Computed values

| compound | system | theory | peak force opposing HCl ejection [eV/Å] | vertical displacement of HCl at maximum force [Å] | off-normal angle of the HCl trajectory as it gets clear of the surface [degrees] | lateral KE of the ejected HCl as it comes clear [eV] | rotation-vibration kinetic energy of the HCl fragment as it breaks free of the surface [eV] | kinetic energy of the substrate when the HCl group clears the surface [eV] |
|---|---|---|---|---|---|---|---|---|
| hydroxylated monoclinic HfO2(-111) surface carrying 2.3 terminal and 2.3 bridging OH per nm², modified by 6.1 added HCl per nm² | recoil ejection of HCl from the surface, 0.3374 eV recoil of HCl as a whole along the outward surface normal, no covalent bonds to the surface, Cl outermost, 1.31 nm² cell, 0 K, single trajectory | r2SCAN molecular dynamics | 0.19 | 0.52 | 12 | 0.00 | 0.00 | 0.00 |